crystal, symmetry, method, result
Cu3Ag intermetallic, "P4/nmm, tetragonal", r²SCAN, G-modulus 33.7 GPa; Young's modulus of elasticity 93.7 GPa; ν 0.39; theoretical density 9.59 g/cm³; bulk modulus of elasticity 140 GPa; universal anisotropy 7.7
SnAg2SrSe3S, "P1, triclinic", r2SCAN+rVV10, C44 14.0 GPa; C55 10.2 GPa; C66 18.7 GPa; C14 -0.1 GPa; C15 -0.4 GPa; C16 8.1 GPa